First-principles data

r2SCAN+rVV10//rev-vdW-DF2 gives PH3 adsorbed on Al/Cu-terminated η2-CuAl(001) (axes b < c < a) (remark: the same calculation in rev-vdW-DF2 missed its lab check) a ΔE$_{ads}$ (negative for stable adsorption) of -0.75 eV.

optB88-vdW//rev-vdW-DF2 predicts that Rh(100) with adsorbed BHF$_{2}$ (remark: the same calculation in rev-vdW-DF2 missed its lab check; some starts fell apart, so it may be short-lived) has a ΔE$_{ads}$ (negative for stable adsorption) of -0.14 eV and a ΔE$_{form}$ with HF, BH$_{3}$ and H$_{2}$ gases as the energy reference of -3.15 eV.

ωB97M-V//r2SCAN+rVV10 gives CHF$_{3}$ adsorbed on GaN(0001) with NH$_{2}$ on 3/4 of the top Ga atoms and NH$_{3}$ on the remaining 1/4 (coverage 0.95 × 10¹⁴ cm⁻², molecular state) (remark: not checked against measurements; the slab has an unscreened polarization field) a binding energy to the surface (negative if bound) of -0.26 eV.

optB88-vdW//rev-vdW-DF2 predicts that Al(iPr-amd)Cl2 adsorbed on Al-terminated Ni2Al3(10-11) (iPr-amd: N,N'-diisopropylacetamidinate) (remark: the same calculation in rev-vdW-DF2 missed its lab check; some starts fell apart, so it may be short-lived) has a ΔE$_{ads}$ (negative for stable adsorption) of -1.90 eV and a formation energy referenced to solid Al and gas-phase CH$_{4}$, NH$_{3}$, HCl and H$_{2}$ of 0.74 eV.